Simulation summary

We ran r2SCAN on a (010)-oriented Cd₇CuInMg₂₃O₃₂ surface (space group P1) (remark: may be polar) and found that its surface energy is 1.34 J/m2.
When the (010) surface of ZnAl16Sn7O32 (space group Pm) is calculated with r2SCAN, the surface energy is 0.97 J/m2.
When the (02-21) surface of V2W (space group P-3m1) is calculated with r2SCAN, the surface energy is 3.17 J/m2.
We ran r2SCAN on the (100) surface of L12 Fe3Al (space group Pm-3m) and found that its surface energy is 2.35 J/m2.
When a (021)-oriented Cu₈ThY₃ surface (space group Pmm2) is calculated with r2SCAN, the surface energy is 1.38 J/m2.
When a (331)-oriented CoGa₁₆Ir₁₄ surface (space group Fm-3m) (no spin) is calculated with r2SCAN, the surface energy is 1.49 J/m2.
We ran r2SCAN on a (110)-oriented Co₃Fe₁₃ surface (space group P4/mmm) and found that its surface energy is 2.62 J/m2.
We ran r2SCAN on a (010)-oriented O₆Sr₂TaTl surface (space group P2₁/c) and found that its surface energy is 1.09 J/m2.
When a (12-1)-oriented Al₁₉B₄₂HfZr surface (space group Pm) is calculated with r2SCAN (remark: perhaps lowered by a distortion), the surface energy is 1.59 J/m2.
When a (110)-oriented IrMgO₈SbSnZn surface (space group P2) is calculated with r2SCAN (remark: may be polar), the surface energy is 1.25 J/m2.
When a (02-21)-oriented CoFe₆Mn surface (space group R-3m) is calculated with r2SCAN, the surface energy is 2.52 J/m2.
When a (10-1)-oriented Br₂Cl₄KPbRbSn surface (space group P-1) is calculated with r2SCAN+rVV10, the surface energy is 0.26 J/m2.
When a (11-21)-oriented Mg₃SSe₂ surface (space group P6₃/mmc) is calculated with r2SCAN, the surface energy is 0.71 J/m2.
We ran r2SCAN on a (001)-oriented O₆TlV₃ surface (space group P2₁/m) and found that its surface energy is 0.10 J/m2.
We ran r2SCAN+U on a (10-17)-oriented Ca₄Fe₁₄O₂₅ surface (space group R32) and found that its surface energy is 1.29 J/m2.
When the (113) surface of CaAu3Ga4 (space group P4/mmm) is calculated with r2SCAN+rVV10, the surface energy is 1.05 J/m2.
When a (110)-oriented L12 GeNi₃ surface is calculated with r2SCAN+rVV10, the surface energy is 2.51 J/m2.
When a (10-11)-oriented BiInO₆Te surface (space group P312) is calculated with r2SCAN+rVV10 (remark: may be polar), the surface energy is 1.18 J/m2.
We ran r2SCAN+rVV10 on a (0001)-oriented As₃Ca₃Mg₂ surface (space group P6₃/mcm) and found that its surface energy is 0.65 J/m2.
When the (331) surface of Co2ZrGe (space group Fm-3m) is calculated with r2SCAN, the surface energy is 2.17 J/m2.
When a (20-1)-oriented Al₃Ga₅O₁₄Si surface (space group Cm) is calculated with r2SCAN, the surface energy is 1.20 J/m2.
We ran r2SCAN on a (310)-oriented delta-Gd₂O₇Si₂ surface (space group Pnma) and found that its surface energy is 1.22 J/m2.
When a (001)-oriented GeNi₃Zr₄ surface (space group Pm) (no spin) is calculated with PBEsol, the surface energy is 1.62 J/m2.
When a (013)-oriented BLaPd₄ surface (space group Pnma) is calculated with r2SCAN, the surface energy is 1.45 J/m2.
We ran r2SCAN+rVV10 on a (001)-oriented Ba₅OZn₃ surface (space group P4/nmm) and found that its surface energy is 0.34 J/m2.
When a (001)-oriented Cu₁₁O₁₈Sn₃Tl₄ surface (space group C2/m) is calculated with r2SCAN+U+rVV10, the surface energy is 0.46 J/m2.
When a (110)-oriented BeCoCuSi surface (space group F-43m) is calculated with r2SCAN, the surface energy is 1.50 J/m2.
We ran r2SCAN on a (100)-oriented half-Heusler PtSnTh surface and found that its surface energy is 1.27 J/m2.
We ran r2SCAN on a (10-11)-oriented Li₇PZn surface (space group P3m1) and found that its surface energy is 0.56 J/m2.
When a (112)-oriented BeCu₂GeS₄ surface (space group I-42m) is calculated with r2SCAN (remark: may be polar), the surface energy is 0.55 J/m2.
We ran r2SCAN on a (210)-oriented BeLa₃N₃ surface (space group P4/mmm) and found that its surface energy is 0.93 J/m2.
We ran r2SCAN+rVV10 on a (110)-oriented O₃SbTl surface (space group Fd-3m) and found that its surface energy is 1.13 J/m2.